Computed values

compound  space group  method  remark  result  expt.
Li2CoS2  I212121  r²SCAN  -  largest atom-resolved magnetic moment 2.30 μB; magnetisation μ_0M 0.00 T; min(E_non-FM) − E_FM -79 meV per magnetic atom  -
Ni6SiO8  Fm-3m, #225  r²SCAN+U  -  largest atom-resolved magnetic moment 1.66 μB; magnetisation μ_0M 0.00 T; min(E_non-FM) − E_FM -96.1 meV per magnetic atom  -
CoMnSe4  P2/m, #10  r²SCAN  the magnetic order is undecided  largest atom-resolved magnetic moment 4.08 μB; magnetisation μ_0M 0.23 T; absolute value of the spin polarization at E_F 41 %; min(E_non-FM) − E_FM 0.0 meV per magnetic atom  -
NaMn2CrO6  C2/c, #15  r²SCAN+U  the magnetic order is undecided  largest atom-resolved magnetic moment 2.73 μB; magnetisation μ_0M 0.86 T; min(E_non-FM) − E_FM 0.0 meV per magnetic atom  -
NiV3S6  C2/m, #12  r²SCAN  -  largest atom-resolved magnetic moment 1.66 μB; magnetisation μ_0M 0.00 T; absolute value of the spin polarization at E_F 0.0 %  -
NiSc7I12  R-3, #148  r²SCAN+rVV10  the magnetic order is undecided  largest atom-resolved magnetic moment 0.51 μB; magnetisation μ_0M 0.00 T; min(E_non-FM) − E_FM 0.0 meV per magnetic atom  -
RbGd2AgS4  Cmcm, #63  r²SCAN+rVV10  -  largest atom-resolved magnetic moment 6.96 μB; magnetisation μ_0M 0.00 T; min(E_non-FM) − E_FM -4 meV per magnetic atom  -
MnThI6  R-3, #148  r²SCAN+rVV10  -  largest atom-resolved magnetic moment 4.54 μB; magnetisation μ_0M 0.00 T; min(E_non-FM) − E_FM -2 meV per magnetic atom  -
V4Al  Immm  r²SCAN  -  largest atom-resolved magnetic moment 1.78 μB; magnetisation μ_0M 0.00 T; absolute value of the spin polarization at E_F 0.0 %; min(E_non-FM) − E_FM -155 meV per magnetic atom  -
Sr2GaOsO6  C2  r²SCAN+rVV10  -  largest atom-resolved magnetic moment 1.15 μB; magnetisation μ_0M 0.00 T; min(E_non-FM) − E_FM -233 meV per magnetic atom  -
pyrite iridium(IV) sulfide  -  r²SCAN  the magnetic order is undecided  largest atom-resolved magnetic moment 0.19 μB; magnetisation μ_0M 0.17 T; absolute value of the spin polarization at E_F 23 %; min(E_non-FM) − E_FM 0.0 meV per magnetic atom  -
MgCrO2  P2/c, #13  r²SCAN+U  -  largest atom-resolved magnetic moment 2.98 μB; magnetisation μ_0M 0.00 T; min(E_non-FM) − E_FM -164 meV per magnetic atom  -
MgMnMoO4  Imm2  r²SCAN  -  largest atom-resolved magnetic moment 3.95 μB; magnetisation μ_0M 0.00 T; min(E_non-FM) − E_FM -21.7 meV per magnetic atom  -
SnIrO4  I41md  r²SCAN  the magnetic order is undecided  largest atom-resolved magnetic moment 0.46 μB; magnetisation μ_0M 0.17 T; absolute value of the spin polarization at E_F 59 %; min(E_non-FM) − E_FM 2.4 meV per magnetic atom  -
RbMnO(TeO3)  C2/m  r²SCAN+U  -  largest atom-resolved magnetic moment 3.21 μB; magnetisation μ_0M 0.00 T; min(E_non-FM) − E_FM -35 meV per magnetic atom  -
Mn7O12  P-1, #2  r²SCAN+U  -  largest atom-resolved magnetic moment 4.10 μB; magnetisation μ_0M 1.41 T; min(E_non-FM) − E_FM 1.4 meV per magnetic atom  -
NaSc2TaC2  P63/mmc, #194  r²SCAN  -  largest atom-resolved magnetic moment 0.08 μB; magnetisation μ_0M 0.07 T; absolute value of the spin polarization at E_F 27 %; min(E_non-FM) − E_FM 2 meV per magnetic atom  -
ZrCoGe  P4/nmm  r²SCAN  -  largest atom-resolved magnetic moment 0.97 μB; magnetisation μ_0M 0.21 T; absolute value of the spin polarization at E_F 23 %; min(E_non-FM) − E_FM 12 meV per magnetic atom  -
LiCr2F6  C2/c, #15  r²SCAN  -  largest atom-resolved magnetic moment 3.12 μB; magnetisation μ_0M 0.82 T; min(E_non-FM) − E_FM 5 meV per magnetic atom  -
spinel magnesium manganite  I41/amd, #141  GGA-PBE  -  largest atom-resolved magnetic moment 3.10 μB; magnetisation μ_0M 0.00 T; min(E_non-FM) − E_FM -112 meV per magnetic atom  MgMn2O4 (phase not stated): saturation moment per atom = 0.029 μB (4.2 K, approximate)
TiMnGa  Imma  r²SCAN  -  largest atom-resolved magnetic moment 2.99 μB; magnetisation μ_0M 0.43 T; absolute value of the spin polarization at E_F 38 %  -
FeS2O7  C2  r²SCAN+U  -  largest atom-resolved magnetic moment 3.50 μB; magnetisation μ_0M 0.00 T; min(E_non-FM) − E_FM -3 meV per magnetic atom  -
LiCaSi  Immm, #71  r²SCAN  -  largest atom-resolved magnetic moment 0.08 μB; magnetisation μ_0M 0.07 T; absolute value of the spin polarization at E_F 31 %; min(E_non-FM) − E_FM 22 meV per magnetic atom  -
CaUF6  P42/m, #84  r²SCAN+U  the magnetic order is undecided  largest atom-resolved magnetic moment 1.66 μB; magnetisation μ_0M 0.00 T; min(E_non-FM) − E_FM 0.0 meV per magnetic atom  -
LiMnGe2O6  C2/c, #15  r²SCAN  -  largest atom-resolved magnetic moment 3.20 μB; magnetisation μ_0M 0.00 T; min(E_non-FM) − E_FM -5 meV per magnetic atom  -
Li5Mn2CoP2H6  C2/m, #12  r²SCAN  -  largest atom-resolved magnetic moment 3.97 μB; magnetisation μ_0M 0.00 T; min(E_non-FM) − E_FM -422 meV per magnetic atom  -
LiCo3Fe2O8  R-3m, #166  r²SCAN+U  -  largest atom-resolved magnetic moment 3.72 μB; magnetisation μ_0M 0.00 T; min(E_non-FM) − E_FM -47 meV per magnetic atom  -
Li3Cr2O5  P-1, #2  r²SCAN+U  -  largest atom-resolved magnetic moment 2.27 μB; magnetisation μ_0M 0.00 T; min(E_non-FM) − E_FM -6 meV per magnetic atom  -
CsMoCl3  C2/c, #15  r²SCAN+U  -  largest atom-resolved magnetic moment 2.76 μB; magnetisation μ_0M 0.00 T; min(E_non-FM) − E_FM -59 meV per magnetic atom  -
Ni3ReO6  R3  r²SCAN+rVV10  -  largest atom-resolved magnetic moment 1.54 μB; magnetisation μ_0M 0.12 T; absolute value of the spin polarization at E_F 100 %; min(E_non-FM) − E_FM -18.4 meV per magnetic atom  -
K4Mn2SiAs4  I-42m, #121  r²SCAN+rVV10  -  largest atom-resolved magnetic moment 4.16 μB; magnetisation μ_0M 0.00 T; min(E_non-FM) − E_FM -84 meV per magnetic atom  -
RbFeCl4  I41/a  r²SCAN+rVV10  -  largest atom-resolved magnetic moment 3.80 μB; magnetisation μ_0M 0.00 T; min(E_non-FM) − E_FM -2 meV per magnetic atom  -